{"formula": "SiO2(101) (α-cristobalite, 4.9 single silanols/nm²)", "case": "band of the O-C stretch of CH3 bonded to O (mixed with the skeletal bend at Hf bonded to five O; the 3rd highest in wavenumber of 3 such; one mode per cell) at the reacting site after the step O-H* + Hf(OMe)4 → O-Hf(OMe)3* + MeOH, in-plane cell area of 1.6 nm²", "xc": "r2SCAN+rVV10", "remark": "the product may have lower forms", "mean bond length ⟨r⟩ of the stretching bonds [Å]": 1.424, "Cartesian interatomic force constant along the bond [eV/Å²]": 20.5, "fraction of the band's vibrational character from the assigned motion [%]": 58}
{"formula": "otherwise hydrogen-covered silicon (110) face", "case": "band of the Si-H stretch of SiH bonded to Ge and two Si (one mode per cell) at the reacting site after the step SiH2Cl2(g) → SiH2Cl* + Cl* (at two bonded surface atoms (bare Ge and bare Ge)), in-plane cell area of 1.3 nm²", "xc": "PBEsol", "remark": "the product may have lower forms", "mean bond length ⟨r⟩ of the stretching bonds [Å]": 1.505}